First-principles data

Within DFT (PBEsol), In5Ga3P3Sb5 (Pm) (-1.2% biaxial strain in the (100) plane) is found to have an average volume per atom of 28.4 A^3/atom. Within DFT (PBEsol), Au2ZnGeS4 (I-42m) (at 4.5 GPa) is found to have an average volume per atom of 19.9 A^3/atom.